Calculated properties

[r2SCAN+rVV10] bare Ru(0001) slab, surface Ru atom (bonded to 9 Ru, and to Ta of the adsorbate; level with the adsorbate-free surface's top heavy atom) beside intact adsorbed Ta(NtBu)(NEt2)3, θ = 0.63 nm⁻²: Ru-Ru bond length (min) = 2.58 Å, upper end of the Ru–Ru bond-length range = 2.86 Å, ruthenium–tantalum bond distance to the adsorbate = 2.49 Å